compound & space group & case & functional & result \\
\hline
monoclinic HfPtS4 & #10 & -1.5% [001] uniaxial strain & PBE+D3(BJ) & maximum distance from Pt to its first-shell neighbors 2.436 Å; average transverse strain 0.331 % \\
orthorhombic W2IrPt & #25 & - & DFT (r2SCAN) & maximum distance from Pt to its first-shell neighbors 2.819 Å \\
orthorhombic FeCoPt & #44 & - & DFT-PBEsol & maximum distance from Pt to its first-shell neighbors 2.632 Å \\
orthorhombic PtPdZn2 & #47 & under biaxial strain of +2% in the (001) plane & DFT-PBEsol & maximum distance from Pt to its first-shell neighbors 2.902 Å; lattice strain Δd/d0 of the (001) planes -1.561 % \\